Calculated properties

compound & symmetry & system & method & remark & result \\
\hline
cobalt aluminum germanide CoAlGe & P4/nmm & substitutional Si impurity at the Ge site, 1/8 substitution & r2SCAN+rVV10 & - & density of electronic states g(E) within roughly 0.4 eV on either side of the Fermi level 0.358 states/eV per atom; degree of spin polarisation around EF 21.40 %; net μ_spin per cell 4.337 μB; largest local spin magnetic moment μ_spin 0.653 μB \\
Hf-Nb-Al compound Hf3NbAl8 & Cm & - & DFT (r2SCAN) & - & density of electronic states g(E) within roughly 0.4 eV on either side of the Fermi level 0.386 states/eV per atom \\
lanthanum iron zinc carbide La2FeZnC & P4/mmm & substitutional Ga impurity at the Zn site, 1/6 substitution & DFT-PBEsol & doubtful: the cells may be in different spin or electronic states, so their differences needn't come from the stated change & density of electronic states g(E) within roughly 0.4 eV on either side of the Fermi level 0.708 states/eV per atom; net μ_spin per cell 0.172 μB; largest local spin magnetic moment μ_spin 0.922 μB \\
Mg-Co compound Mg4Co & C2/c & substitutional Fe impurity at the Co site, 1/6 substitution & DFT-PBEsol & - & density of electronic states g(E) within roughly 0.4 eV on either side of the Fermi level 0.581 states/eV per atom; degree of spin polarisation around EF -33.49 %; net μ_spin per cell 6.42 μB; largest local spin magnetic moment μ_spin 2.139 μB \\
Ca-Ir-Zn-Ga compound Ca2Ir3ZnGa4 & P-4m2 & neutral interstitial C, 30 atoms per supercell & hybrid DFT (HSE06) & - & density of electronic states g(E) within roughly 0.4 eV on either side of the Fermi level 0.350 states/eV per atom \\
Ti3Ga2N & P4132 & neutral N vacancy, 24-atom cell & DFT-PBEsol & - & density of electronic states g(E) within roughly 0.4 eV on either side of the Fermi level 0.797 states/eV per atom \\
SnSi3C2Ge2 & Fmm2 & - & GFN1-xTB (tight binding) & doubtful: it relaxed to a cell whose proportions differ from the given one's by over 8% & density of electronic states g(E) within roughly 0.4 eV on either side of the Fermi level 0.160 states/eV per atom \\
lanthanum palladium silver germanide La2PdAgGe2 & P-6m2 & - & r2SCAN+SOC & - & density of electronic states g(E) within roughly 0.4 eV on either side of the Fermi level 0.573 states/eV per atom \\
V-Fe-Co-Ga compound VFeCoGa & F-43m & neutral Co vacancy defect, 32 atoms per supercell & r2SCAN+rVV10 & doubtful & density of electronic states g(E) within roughly 0.4 eV on either side of the Fermi level 0.485 states/eV per atom; degree of spin polarisation around EF 31.18 %; net μ_spin per cell 4.817 μB; largest local spin magnetic moment μ_spin 1.784 μB \\
La-Co-In compound LaCoIn5 & P4/mmm & substitutional Pd impurity at the Co site, 1/4 substitution & DFT (r2SCAN) & - & density of electronic states g(E) within roughly 0.4 eV on either side of the Fermi level 0.439 states/eV per atom \\
Ba-Ir-Ga-Sn compound BaIr2GaSn & P4/nmm & - & r2SCAN+SOC & - & density of electronic states g(E) within roughly 0.4 eV on either side of the Fermi level 0.474 states/eV per atom \\
Cu-Zn compound Cu4Zn3 & R-3 & substitutional Al impurity at the Zn site, doped with 16.7% aluminum & DFT (LDA) & - & density of electronic states g(E) within roughly 0.4 eV on either side of the Fermi level 0.240 states/eV per atom \\
platinum telluride Pt2Te3 & R-3c & - & hybrid DFT (HSE06) & - & density of electronic states g(E) within roughly 0.4 eV on either side of the Fermi level 0.405 states/eV per atom \\
As4MoP4Ta3 & Cm & substitutional W impurity at the Ta site (next to 5 As, 3 P and 3 Ta), 1/9 substitution & DFT (r2SCAN) & - & density of electronic states g(E) within roughly 0.4 eV on either side of the Fermi level 0.332 states/eV per atom \\
1T-PtTe2 & - & substitutional Sb impurity at the Pt site, 1/9 substitution & SG4 & doubtful: it relaxed to a cell whose proportions differ from the given one's by over 8% & density of electronic states g(E) within roughly 0.4 eV on either side of the Fermi level 0.404 states/eV per atom \\
Pd-Al compound Pd13Al9 & P-3m1 & substitutional Co impurity at the Pd site (site 1 of 4), 1/26 substitution & HISS & - & density of electronic states g(E) within roughly 0.4 eV on either side of the Fermi level 0.219 states/eV per atom; degree of spin polarisation around EF -0.17 %; net μ_spin per cell 2.014 μB; largest local spin magnetic moment μ_spin 2.024 μB \\
Ag-Cu-Al compound Ag6Cu5Al & Amm2 & neutral Ag vacancy defect (next to 6 Ag and 6 Cu), 36 atoms per supercell & OFR2 & - & density of electronic states g(E) within roughly 0.4 eV on either side of the Fermi level 0.317 states/eV per atom \\
ytterbium copper antimonide YbCuSb & P63/mmc & neutral Yb vacancy defect, 24 atoms per supercell & DFT (r2SCAN) & doubtful & density of electronic states g(E) within roughly 0.4 eV on either side of the Fermi level 4.687 states/eV per atom \\
Co7Ge3Si & P3m1 & substitutional Ni impurity at the Co site (next to 6 Co, 2 Ge and 3 Si), 1/21 substitution & DFT-PBEsol & - & density of electronic states g(E) within roughly 0.4 eV on either side of the Fermi level 1.126 states/eV per atom; degree of spin polarisation around EF -25.00 %; largest local spin magnetic moment μ_spin 0.988 μB \\
hafnium zinc nitride Hf4ZnN3 & P63/mmc & - & BEEF-vdW & - & density of electronic states g(E) within roughly 0.4 eV on either side of the Fermi level 0.350 states/eV per atom \\
orthorhombic LaTiO3 & Pnma & Cd substituting for La, 12.5% Cd & hybrid DFT (HSE06) & - & density of electronic states g(E) within roughly 0.4 eV on either side of the Fermi level 0.257 states/eV per atom \\
hafnium tantalum silicide HfTa4Si3 & I4/mcm & - & OFR2 & - & density of electronic states g(E) within roughly 0.4 eV on either side of the Fermi level 0.581 states/eV per atom \\
TiCo4Au & F-43m & V substituting for Ti, 1 in 4 & optB86b-vdW & doubtful & density of electronic states g(E) within roughly 0.4 eV on either side of the Fermi level 1.329 states/eV per atom; degree of spin polarisation around EF -60.91 %; net μ_spin per cell 17.8 μB; largest local spin magnetic moment μ_spin 1.438 μB \\
Sc-Pd-Zn compound ScPdZn4 & F-43m & neutral Sc vacancy defect, 24 atoms per supercell & MVS & doubtful & density of electronic states g(E) within roughly 0.4 eV on either side of the Fermi level 0.419 states/eV per atom \\